Computed values

| crystal | symmetry | case | theory | remark | result |
|---|---|---|---|---|---|
| Hg3AsSe4I | - | nanosheet, +1% biaxial strain in its plane | LDA | doubtful | E_vac − E_VBM 5.82 eV |
| BeZnO2 | P3m1 | - | HSE06 | - | calculated lowest direct bandgap 3.789 eV |
| Nb4SeTe7 | No. 6 | - | PBE+D3(BJ) | - | E_form -0.46 eV/atom |
| HgZn3S4 | Pm | +1% biaxial strain in the (010) plane | r2SCAN | without LO-TO splitting | highest Γ-point phonon frequency 335 cm^-1 |